Computed values

r2SCAN+U and HSE06 predicts that NiAlS2 (I212121) has a wavenumber of the highest-lying longitudinal polar phonon of 493 1/cm. r2SCAN gives LiBa4Sb3O12 (Im-3m) a wavenumber of the highest-lying longitudinal polar phonon of 735 1/cm. PBEsol+U gives BaV3(BO3)4 (P1) a wavenumber of the highest-lying longitudinal polar phonon of 1365 1/cm. r2SCAN predicts that CaGeO3 (I41/a) has a wavenumber of the highest-lying longitudinal polar phonon of 819 1/cm. r2SCAN predicts that Ba2Zr3O8 (C2/m) has a wavenumber of the highest-lying longitudinal polar phonon of 649 1/cm. r2SCAN and r2SCAN+rVV10 predicts that Hg3Se2Cl2 (I213) has a wavenumber of the highest-lying longitudinal polar phonon of 223 1/cm. r2SCAN+U and HSE06 gives BiCrF6 (R-3) a wavenumber of the highest-lying longitudinal polar phonon of 631 1/cm. r2SCAN and r2SCAN+rVV10 gives AgBi2SbS6 (R3) a wavenumber of the highest-lying longitudinal polar phonon of 321 1/cm. r2SCAN gives BaCl2·H2O (Pnma) a wavenumber of the highest-lying longitudinal polar phonon of 3749 1/cm. r2SCAN gives Cu2HfTe2Se (C2/m) a wavenumber of the highest-lying longitudinal polar phonon of 222 1/cm. r2SCAN gives Ga3O3(PO4) (R3m) a wavenumber of the highest-lying longitudinal polar phonon of 1207 1/cm. r2SCAN gives Cs2Zr(IO3)6 (R-3) a wavenumber of the highest-lying longitudinal polar phonon of 836 1/cm. r2SCAN and r2SCAN+rVV10 gives Ba2CaIn2P4 (C2/m) a wavenumber of the highest-lying longitudinal polar phonon of 349 1/cm. r2SCAN and r2SCAN+rVV10 gives BaAg2GeSe2S2 (C2) a wavenumber of the highest-lying longitudinal polar phonon of 405 1/cm. r2SCAN predicts that Ruddlesden–Popper LiLaTiO4 has a wavenumber of the highest-lying longitudinal polar phonon of 886 1/cm. r2SCAN+U and HSE06 predicts that Mg3FeSi2O8 (Pmc21) has a wavenumber of the highest-lying longitudinal polar phonon of 1068 1/cm. r2SCAN+U and HSE06 gives GaCrTeO6 (P42nm) a wavenumber of the highest-lying longitudinal polar phonon of 799 1/cm. r2SCAN gives BiSc(BO3)2 (R-3) a wavenumber of the highest-lying longitudinal polar phonon of 1354 1/cm. r2SCAN gives HfSnO4 (Cmmm) a wavenumber of the highest-lying longitudinal polar phonon of 740 1/cm. r2SCAN and HSE06 predicts that Cu4O(AsO4)2 (P-1) has a wavenumber of the highest-lying longitudinal polar phonon of 919 1/cm. r2SCAN+U and HSE06 predicts that Ca5MnO6 (C2/m) has a wavenumber of the highest-lying longitudinal polar phonon of 580 1/cm. r2SCAN predicts that BaGe2P2 (P42mc) has a wavenumber of the highest-lying longitudinal polar phonon of 369 1/cm. r2SCAN and r2SCAN+rVV10 gives Sr(H2PO2)2 (C2/c) a wavenumber of the highest-lying longitudinal polar phonon of 2447 1/cm. r2SCAN predicts that Sr3Ga3Ge2SbO14 (P321) has a wavenumber of the highest-lying longitudinal polar phonon of 831 1/cm.